First-principles data

CdInGaO4 (R3m) by DFT (PBEsol) => lowest ω<sub>opt</sub>(Γ) (< 0 if imaginary) 64.56 cm⁻¹
BaO<sub>6</sub>PbSrZr (Pmmm) by rVV10+U => lowest ω<sub>opt</sub>(Γ) (< 0 if imaginary) -139.9 cm⁻¹
wurtzite GaN, -1.5% (11-20) biaxial strain by Stillinger-Weber (force field) => lowest ω<sub>opt</sub>(Γ) (< 0 if imaginary) 170.2 cm⁻¹
Ge<sub>3</sub>Si<sub>2</sub>Sn (Imm2), +1% [001] uniaxial strain, lateral dimensions fixed by GFN1-xTB (tight binding) => lowest ω<sub>opt</sub>(Γ) (< 0 if imaginary) 53.35 cm⁻¹
Ba<sub>3</sub>O<sub>9</sub>Sn<sub>2</sub>Zr (Cmmm) by SevenNet-0 (machine-learned potential) => lowest ω<sub>opt</sub>(Γ) (< 0 if imaginary) 77.06 cm⁻¹
D022 Al<sub>3</sub>Nb by DFT (PBEsol) => lowest ω<sub>opt</sub>(Γ) (< 0 if imaginary) 174.4 cm⁻¹
ordered SnSe<sub>0.5</sub>S<sub>1.5</sub>, two-dimensional crystal, in-plane strain: +0.75%, biaxial by DFT (PBE) => lowest ω<sub>opt</sub>(Γ) (< 0 if imaginary) 65.02 cm⁻¹
ordered CdS<sub>0.5</sub>Se<sub>0.5</sub> (P3m1), +1.5% (0001) biaxial strain by PBE+D4 => lowest ω<sub>opt</sub>(Γ) (< 0 if imaginary) 31.16 cm⁻¹